Calculated properties

NiMn3CrSb4 [Pm] by DFT (r2SCAN) => total magnetic moment per atom 1.66 μB per atom
B2 RuHf by DFT (PBE) => total magnetic moment per atom 0.00 μB per atom
BiHg2Hf4N3 [P-6m2] by DFT (r2SCAN) => total magnetic moment per atom 0.00 μB per atom
BiCaCsF6 [P21/m] by DFT (PBE) => total magnetic moment per atom 0.00 μB per atom
BaRh2B2H [I4/mmm] by DFT (r2SCAN) => total magnetic moment per atom 0.00 μB per atom
ordered Mg0.5Cd0.5F2 [P2/c] by DFT (r2SCAN) => total magnetic moment per atom 0.00 μB per atom
KH4F5 [I41/a] by r2SCAN+rVV10 => total magnetic moment per atom 0.00 μB per atom
ZrTl2F6 [P-3m1] by DFT (r2SCAN) => total magnetic moment per atom 0.00 μB per atom
double perovskite TaScBa2O6 by DFT (r2SCAN) => total magnetic moment per atom 0.00 μB per atom
cubic rubidium magnesium chloride by r2SCAN+rVV10 => total magnetic moment per atom 0.00 μB per atom
Ba5Pd4As4 [Immm] by DFT (PBEsol) => total magnetic moment per atom 0.00 μB per atom
cubic K2SiF6 [Fm-3m] by DFT (r2SCAN) => total magnetic moment per atom 0.00 μB per atom
Nb3YN6 [C2] by DFT (r2SCAN) => total magnetic moment per atom 0.00 μB per atom
M-yttrium niobate by DFT (r2SCAN) => total magnetic moment per atom 0.00 μB per atom
Ce2N2BrCl [P4mm] by hybrid DFT (HSE06) => total magnetic moment per atom 0.00 μB per atom
CaPF7 [P-1] by DFT (r2SCAN) => total magnetic moment per atom 0.00 μB per atom
BiSb3O4F12 [P1] by HSE06+D3 => total magnetic moment per atom 0.00 μB per atom
NbTaO2N2 [P-1] by r2SCAN+rVV10 => total magnetic moment per atom 0.00 μB per atom
magnesium indium selenide (MgIn2Se4) [I-4] by HSE06+D3 => total magnetic moment per atom 0.00 μB per atom
Al3Os [P42/mnm] by DFT (r2SCAN) => total magnetic moment per atom 0.00 μB per atom
Pd2Y2O7 [Fd-3m] by DFT (r2SCAN) => total magnetic moment per atom 0.00 μB per atom
Sr2ZnBeO4 [I-4] by DFT (r2SCAN) => total magnetic moment per atom 0.00 μB per atom
NiCo2Ta [R-3m] by DFT (r2SCAN) (remark: the magnetic order is undecided) => total magnetic moment per atom 0.24 μB per atom
NiTiNbSe6 [P3m1] by r2SCAN+rVV10 (remark: the magnetic order is undecided) => total magnetic moment per atom 0.01 μB per atom